{"formula": "CaGe4O9", "sg": "C2", "xc": "MACE-MPA-0 (machine-learned potential)", "arithmetic mean of the Voigt and Reuss shear moduli [GPa]": 48.99, "E_Hill [GPa]": 128.2, "Poisson's ratio (Hill)": 0.309, "longitudinal sound speed in the polycrystalline material [km/s]": 6.292, "transverse wave speed c_T in a polycrystalline solid [km/s]": 3.310, "Debye temperature derived from elastic moduli [K]": 473.7}
{"formula": "GaBiSe4", "sg": "Cmmm", "xc": "HSE06", "remark": "doubtful: it relaxed to a cell whose proportions differ from the given one's by over 8%", "lowest zone-center optical phonon frequency (negative if imaginary) [1/cm]": -58.45}